Ba₃Ti₂NbO₉ (space group P-3m1, No. 164) | RPBE (remark: doubtful: it includes the strain energy of another functional's geometry) | E_mix (ref. BaTiO₃ and BaNbO₃, both Pm-3m): -19.45 meV per atom
RhCo (space group R-3m, No. 166), (11-20) surface, thickness t = 7.9 Å | CHGNet 0.3.0 (machine-learned potential) | surface energy γ: 1.72 J/m2
Bi₃SbS₆, 2D sheet | AM05 (remark: doubtful) | electron affinity χ: 4.27 eV
Hf₂ZrC₂N (space group P2/m, No. 10) | DFT-r2SCAN (remark: doubtful: it includes the strain energy of another functional's geometry) | E_mix (ref. Hf₂ZrN₃ and Hf₂ZrC₃, both P2/m): -68.99 meV per atom
ecandrewsite (ZnTiO₃), (0001) surface, thickness t = 18.4 Å | PET-OMat-S (machine-learned potential) | surface energy γ: 0.51 J/m2
BiF3 (space group Pnma), (100) surface, 9.8 Å film | DFT-PBEsol (remark: doubtful: it includes the strain energy of another functional's geometry) | surface energy γ: 0.51 J/m2
Si (space group P-1, No. 2), Sn substitutional (Sn_Si) (site 2 of 4), on 1 of 32 sublattice sites | DFT-PBE | substitution energy: 0.33 eV
InGaPAs (space group P3m1, No. 156), Cd on the In site (Cd_In) (next to 3 As and 1 P), on 1 of 8 sublattice sites | DFT-PBEsol | a-axis lattice constant: 4.030 angstrom | lattice parameter c: 13.56 angstrom | doped-site bond distance d_avg, averaged over the 4 nearest neighbours: 2.547 angstrom | per-atom volume change ΔV/V_0: -0.862 %
Bi₂Sb₂Se₃TeS₂ (space group Pm, No. 6) | PBEsol+D3 (remark: doubtful: it includes the strain energy of another functional's geometry) | E_mix (ref. Bi₂Sb₂Se₃Te₃ and Bi₂Sb₂Se₃S₃, both R3m): 3.920 meV per atom
PdPTe (space group Cm, No. 8), (010) surface, thickness t = 7.3 Å | DFT (LDA) | surface energy γ: 0.83 J/m2
Sr2FeO3F (space group P4/nmm) | DFT-PBE | a-axis lattice constant: 3.873 angstrom | lattice parameter c: 13.36 angstrom [observed: a = 3.866, c = 13.177 Å]
Nb₄CoP (space group P4/mcc, No. 124), neutral Nb vacancy (V_Nb), pure-element reservoirs, 24-atom supercell | PET-OMat-S (machine-learned potential) | ΔE_f: 2.86 eV